First-principles data

Crystal  Symmetry  Case  expt.  Theory  Computed direct band gap [eV]
ordered In0.5Ga0.5P  P3m1, No. 156  lattice parameters set to InGaAs2 values  unstrained In0.5Ga0.5P (alloy, F-43m): band gap = 1.98 eV  HSEsol  0.538